First-principles data

## TeSO<sub>4</sub> [Cc, no. 9], point defect Ga<sub>Te</sub>
the study of a defect (r2SCAN, along one configuration coordinate) results
FWHM of the defect emission band at 300 K: 0.72 eV
Huang–Rhys parameter S of the defect center: 30.8